Computed values

crystal, symmetry, system, method, calculated bandgap [eV], measured
C8H10N2O6, "P1, No. 1", +2.4% uniaxial deformation along [100], HSE06+D3(BJ), 4.4, -
open-framework elemental silicon (Si24), -, -, LAK, 1.0, "band gap = 1.3 eV (Si24, orthorhombic, direct, approximate value)"
Ag5Co6Ir, "Cmmm, No. 65", -, HSE06, 0.0, -
C16H4Cl4N4, "P-1, No. 2", at 0.5 GPa, HSE06+D3, 2.3, -
GaCu2AgS4, "Pmn21, No. 31", "uniaxial ε_[001] = -3%, ε⊥ = 0", r2SCAN-L, 0.0, -
BiPTe3, R3m, -, HSE06+D3, 0.6, -
YNi2Ga2, Fddd, -, HSE06, 0.0, -
ZnHg3Te4, "Fmm2, No. 42", -, HSEsol, 0.3, -
ruthenium(VIII) oxide, "C2/c, No. 15", at 3 GPa, GW (G0W0 from r2SCAN), 4.3, -
Zr2SSe3, "Pmm2, No. 25", -, vdW-DF-C09, 0.0, -
CdAg6Ge, "P4/mmm, No. 123", -, HSE06, 0.0, -
VLi3Te4, "P-43m, No. 215", -, HSE06, 1.8, -
LuYN2, "P-3m1, No. 164", at 16 GPa, HSE06, 0.8, -
Pb2SnZn6Sc6, "C2/m, No. 12", -, HSE06, 0.0, -
NiCu3Se2S2, "Cmm2, No. 35", -, HSE06, 0.0, -
BTe3O3F15, P63/m, "+3% biaxial strain in the (0001) plane, other dimensions held", evGW0@r2SCAN, 9.7, -
Ti5V2, I4/mmm, -, PBEsol, 0.0, -
Hf3SSe3Te2, Cm, "+1.6% biaxial strain in the (100) plane, other dimensions held", HSE06+D3(BJ), 0.7, -
TiSSe, "I212121, No. 24", -, LDA, 0.8, -
GaIn3PAs3, "Cm, No. 8", -, evGW@r2SCAN, 0.7, -
GaAlAu2Ti2, "P-4m2, No. 115", -, HSE06, 1.0, -
PbHgSe2, P4/mmm, -, optB88-vdW, 0.0, -
Ti10TaNb, C2/m, -, HSE12s, 0.0, -
CoIr2Nb, "Cmcm, No. 63", -, PBEsol, 0.0, -